DFT results

crystal, symmetry, functional, result
KBi3O4Br2, Amm2, r2SCAN, "ratio of bulk to shear moduli (K/G) 1.85; longitudinal elastic wave velocity (vl) 3.24 km/s; transverse speed of sound 1.81 km/s; Debye velocity 2.02 km/s; Debye temperature (ΘD) 219 K; κL,min 0.50 W/(m·K)"
Sc8P3OS4, R-3m, r2SCAN, modulus of rigidity (G) 72.9 GPa; modulus of elasticity 178 GPa; negative ratio of transverse to axial strain 0.22; theoretical density 3.57 g/cm^3; hydrostatic bulk modulus 107 GPa; AU 0.31
Y4ScMg3, P4/mmm, r2SCAN, bulk elastic modulus 43 GPa
Ta5Nb4Au2, P-1, r2SCAN, N_5d(EF) of Ta in states/(eV·Ta atom) 0.86; N_4d(EF) of Nb in states/(eV·Nb atom) 0.91; N_5d(EF) of Au in states/(eV·Au atom) 0.20
Hf12ZrN7, R-3, r2SCAN, mean atoms-in-molecules (AIM) charge on Hf 1.02 e; mean atoms-in-molecules (AIM) charge on Zr 1.94 e; mean atoms-in-molecules (AIM) charge on N -2.02 e
MgPuCl6, C2/m, r2SCAN+rVV10, shortest Mg–Cl bond length 2.48 angstrom; shortest Pu–Cl bond length 2.58 angstrom
Pd2CuAg5, Pbam, r2SCAN, worst-axis ρ0λ 11.0 ×10⁻¹⁶ Ω m²
Sm5Ge3C, P63/mcm, r2SCAN, theoretical density 7.47 g/cm^3
ScPdIn2, Cmcm, r2SCAN, DOS(EF) 0.41 per eV per atom
Li3YPu2S6, C2/m, r2SCAN shifted to the HSE06 gap, RI (long-wavelength limit) 2.33; electronic part of the relative permittivity (εel) 5.43; refractive index at a wavelength of 589 nm 2.48; double refraction at long wavelengths 0.207; birefringence value (Δn) at λ = 589 nm 0.302; direct-transition absorption onset at α = 1 × 10⁴ cm⁻¹ 2.49 eV
Pd3Zn, Pm-3m, r2SCAN, real part of the dielectric constant at a wavelength of 633 nm -8.9; dielectric loss factor ε″ at 633 nm wavelength 19
Ba2SrCr2O8, P1, r2SCAN+U, electron effective mass along an axis tilted 10 degrees from [1−10] 9.4 m_e; electron effective mass along an axis tilted 18 degrees from [10−1] 14 m_e; electron effective mass along an axis tilted 3 degrees from [111] 20 m_e